1. Ba2LuBiO6 (C2/m): BEEF-vdW calculated lowest direct bandgap 1.608 eV
2. Ga$_3$ScLa$_4$O$_{12}$ (P$\bar{1}$), on the lattice of La4AlGa3O12: LDA calculated lowest direct bandgap 4.671 eV
3. Zn$_4$MgSTe$_4$ (I$\bar{4}$m2): HSE06 calculated lowest direct bandgap 2.222 eV
4. Al$_3$Ga$_4$As$_7$ (C2), C2 order with 62% unlike pairs: HSE06@PBE calculated lowest direct bandgap 1.812 eV